First-principles data

zero-bias MIM junction of FE Hf₀.₅Zr₀.₅O₂(111) (Pca2_1) with Ru(0001) on both sides, 6 cation planes thick, ordered alloy, hcp Ru strained to fit the film, abrupt single-domain model, polarization counted from cubic fluorite, with 1/4 O added for each outermost cation at its top interface, polarized toward the top interface, planes counted from the interface that the polarization points away from / r²SCAN+rVV10 (remark: not checked against measurements) / density of states at the Fermi level in cation plane 1 0.081 per eV per cation / density of states at the Fermi level in cation plane 2 0.0049 per eV per cation / density of states at the Fermi level in cation plane 3 0.00024 per eV per cation / density of states at the Fermi level in cation plane 4 0.00015 per eV per cation / density of states at the Fermi level in cation plane 5 0.0026 per eV per cation / density of states at the Fermi level in cation plane 6 0.067 per eV per cation